Simulation summary

Mg₂ScAu₄Al in R3̄m, neutral scandium vacancy (V(Sc)), 32-atom supercell, elemental reference states by r2SCAN+SOC (remark: doubtful: it includes the strain energy of another functional's geometry) -> defect formation energy 2.57 eV
YNi₂Al₃ in P6/mmm, neutral yttrium vacancy (V(Y)) (6-fold site), 36-atom supercell, elemental reference states by HSE06 (remark: doubtful: it includes the strain energy of another functional's geometry) -> defect formation energy 3.69 eV
WCo₄NiSi₉ in R3m, neutral interstitial nickel (Niᵢ), 45-atom supercell, elemental reference states by PBEsol -> defect formation energy -0.12 eV
RbAuI4O12 in P1, neutral Au interstitial, 36-atom cell, from the pure elements by LDA (remark: doubtful: it includes the strain energy of another functional's geometry) -> defect formation energy 1.13 eV